Computed values

According to r2SCAN, Co on Hf's site in monoclinic HfO2 in P21/c (in its lowest form at each charge) (remark: the supercell may bias an open shell's anisotropy; not checked against measurements) has a sensitivity of the defect formation energy to biaxial tensile strain in the (001) plane, charge state -1, electron chemical potential at the VBM of 54 meV/% and a strain derivative of the defect formation energy under uniaxial tension along [100], charge state -1, Fermi level at the VBM of -17 meV/%.
At the LAK on r²SCAN geometries level, a Zn atom (bonded to 4 O at 1.91 to 2.05 Å) in non-crystalline InGaZnO4 formed by cooling at 3 kelvin per picosecond (defect-free, melt-quenched sample 2) (remark: such values missed their lab check; a learned potential made the glass) shows a ⁶⁷Zn quadrupolar coupling constant C_Q of -18.0 MHz.
At the PBE0-D3(BJ)//ωB97X-D3(BJ) level, the gas-phase dissociative ionization e⁻ + SnMe3(SiH3) → SnMe2(SiH3) + CH3⁺ + 2 e⁻ (remark: not checked against measurements) shows a minimum energy thermochemically required for the reaction at 0 K of 12.80 eV.
At the r²SCAN on HSE06 geometries level, boron incorporated on the germanium sublattice in quartz-type germania (charge +1, spin 1, about C1 symmetry, nucleus: Ge with 4 O at 1.73 to 1.81 Å, 3.35 Å from the atom with the most spin) (remark: a lower, rearranged state exists) shows an e²qQ/h of ⁷³Ge of -34.2 MHz and a ∫(ρ↑ − ρ↓) dV over the atom's Voronoi cell of -0.006 electrons.
According to transition-state theory on r²SCAN+rVV10, the reaction IiPr → C9H15N2* + H* (by C-H scission, on the surface's metal atoms; IiPr = 1,3-diisopropylimidazol-2-ylidene) on bare TiN(100) (1.16 nm² cell, gas at 10 Pa) (remark: this method missed its lab check on sticking probabilities; assumes that the H is carried off; crowded by its periodic images) has a lg(r_net / s⁻¹) per site, competing pathways excluded, T = 150 °C of -6.2, a lg(r_net / s⁻¹) per site, competing pathways excluded, T = 250 °C of -2.7, a lg(r_net / s⁻¹) per site, competing pathways excluded, T = 350 °C of -0.6 and a lg(r_net / s⁻¹) per site, competing pathways excluded, T = 450 °C of -0.4.
At the r²SCAN+rVV10 level, bis(acetylacetonato)dioxomolybdenum adsorbed on a full inhibitor layer of butanethiol (bound by BuSH → C4H9S* + ½ H2; 5.9 per nm²), less one molecule per cell, on bare Mo(110) surface (1.54 nm² of surface per supercell) (remark: not checked against measurements) shows a molecular adsorption energy (negative if bound) of -0.86 eV.
At the ωB97X-D3(BJ) level, gaseous InMe(dmp) (name: (3-dimethylaminopropyl)(methyl)indium) shows a shortest centre–ligand In–C bond distance of 2.189 Å, a center-to-ligand d_max(In–C) of 2.204 Å, an internuclear separation R(In–N) of 2.423 Å, a C–In–C angle of 117 °, a smallest C–In–N valence angle of 81 ° and a θ_max(C–In–N) of 99 °.
At the r2SCAN level, cubic aluminum in Fm-3m ([100] tensile test under a steady hydrostatic tensile preload of 2 GPa, otherwise free to deform, stress and strain zeroed after preloading) shows a smallest Christoffel matrix eigenvalue ρv² over all directions at 15% tensile strain of 11.8 GPa and a smallest Christoffel matrix eigenvalue ρv² over all directions at 17.5% tensile strain of 6.7 GPa.
At the RPBE on r²SCAN geometries level, interstitial carbon atom at an I₂-type stacking fault on (0001) in hexagonal ruthenium metal in P63/mmc (remark: not checked against measurements) shows a segregation energy at the lowest-energy site in the fault (negative = bound) of -1.540 eV.
According to transition-state theory on PBEsol with r²SCAN+rVV10's prefactor, Co/Cu(110) (single adatom) (remark: the same calculation in r2SCAN+rVV10 missed its lab check on barriers; the prefactor is assumed, and may be tenfold off) has a Γ_hop per path in the easiest direction at 25 °C of 2.4e+06 s⁻¹, a Γ_hop per path in the easiest direction at 100 °C of 4.3e+07 s⁻¹, a Γ_hop per path in the easiest direction at 250 °C of 1.2e+09 s⁻¹ and a Γ_hop per path in the easiest direction at 400 °C of 7.2e+09 s⁻¹.
According to DD-RSH-CAM, platinum at a substitutional site in cubic diamond (carbon) (remark: not converged with the cell's size; spin-orbit coupling matters here, and is left out; less sure for a partly filled d or f shell) has a (0/-) CTL above the VBM of 3.88 eV and a (0/-) CTL below the CBM of 1.67 eV.
According to r²SCAN+rVV10 on rescaled rev-vdW-DF2 geometries, Ge substituting for one Al atom in the top layer of Al/Ni-terminated NiAl(110) (remark: the same calculation in rev-vdW-DF2 missed its lab check on pure metals) has a substitution energy E_sub (Ge on the Al site, elemental solid reference states) of 0.26 eV and a seg. energy (ref. like site at depth 4.2 Å, negative favors this site) of -0.84 eV.